Calculations on Ir$_{4}$CoAl$_{5}$ (space group P4/mmm, no. 123) with DFT (PBEsol) yield a polycrystalline transverse sound velocity of 3.243 km s⁻¹ and a Θ$_{D}$ (elastic) of 457.3 K.

With optPBE-vdW, we obtain for IrPTe (space group P21/c) a polycrystalline transverse sound velocity of 2.925 km s⁻¹ and a Θ$_{D}$ (elastic) of 355.8 K.

Calculations on Co$_{4}$Pt$_{5}$Ni$_{4}$ (space group I4/m, no. 87) with DFT (PBEsol) yield a polycrystalline transverse sound velocity of 2.632 km s⁻¹ and a Θ$_{D}$ (elastic) of 378.9 K.

Calculations on ordered Cd$_{0.8}$Hg$_{0.2}$S$_{0.8}$Se$_{0.2}$ (space group Cm, no. 8) with DFT (PBEsol) yield a polycrystalline transverse sound velocity of 1.735 km s⁻¹ and a Θ$_{D}$ (elastic) of 197.9 K.

Calculations on Rh4AlGa3Ge2 (space group Cm) with PET-OMat-S (machine-learned potential) yield a polycrystalline transverse sound velocity of 2.156 km s⁻¹ and a Θ$_{D}$ (elastic) of 287.5 K.

With DFT (PBEsol), we obtain for Sc$_{3}$HfO (space group Cm, no. 8) a polycrystalline transverse sound velocity of 2.995 km s⁻¹ and a Θ$_{D}$ (elastic) of 376.5 K.

With PET-OMAD-S (machine-learned potential), we obtain for ordered Pb$_{2}$SnMgTe$_{3.5}$S$_{0.5}$ (space group P1, no. 1) a polycrystalline transverse sound velocity of 1.628 km s⁻¹ and a Θ$_{D}$ (elastic) of 174.1 K.

Calculations on Co$_{6}$Pd$_{2}$FeNi (space group Amm2, no. 38) with MACE-MPA-0 (machine-learned potential) yield a polycrystalline transverse sound velocity of 2.499 km s⁻¹ and a Θ$_{D}$ (elastic) of 363.7 K.

Calculations on Cd5Se2STe2 (space group Imm2) with Stillinger-Weber (force field) yield a polycrystalline transverse sound velocity of 2.169 km s⁻¹ and a Θ$_{D}$ (elastic) of 232.7 K.

Calculations on HfZr3Si8 (space group Cm) with DFT (r2SCAN) yield a polycrystalline transverse sound velocity of 4.197 km s⁻¹ and a Θ$_{D}$ (elastic) of 540.5 K.

With PET-OMat-S (machine-learned potential), we obtain for Fe$_{3}$Ni$_{2}$Pt$_{4}$ (space group Imm2, no. 44) a polycrystalline transverse sound velocity of 2.278 km s⁻¹ and a Θ$_{D}$ (elastic) of 318.6 K.

With MACE-MPA-0 (machine-learned potential), we obtain for Ta$_{5}$TiFe$_{2}$ (space group P$\bar{4}$m2, no. 115) a polycrystalline transverse sound velocity of 1.850 km s⁻¹ and a Θ$_{D}$ (elastic) of 246.1 K.

With PET-OMat-S (machine-learned potential), we obtain for Rb3K2CuAsP (space group R3m) a polycrystalline transverse sound velocity of 1.874 km s⁻¹ and a Θ$_{D}$ (elastic) of 192.7 K.

Calculations on Pt6Zn2Pb3Sb (space group Pm) with SevenNet-l3i5 (machine-learned potential) (remark: doubtful: it relaxed to a cell whose proportions differ from the given one's by over 8%) yield a polycrystalline transverse sound velocity of 1.343 km s⁻¹ and a Θ$_{D}$ (elastic) of 164.9 K.

With PET-OMat-S (machine-learned potential), we obtain for CoNi$_{5}$Cu$_{10}$ (space group Cmmm, no. 65) a polycrystalline transverse sound velocity of 2.632 km s⁻¹ and a Θ$_{D}$ (elastic) of 390.9 K.

Calculations on Cu$_{2}$CdGeSe$_{2}$S$_{2}$ (space group Fmm2, no. 42) with MACE-MPA-0 (machine-learned potential) yield a polycrystalline transverse sound velocity of 2.066 km s⁻¹ and a Θ$_{D}$ (elastic) of 246.1 K.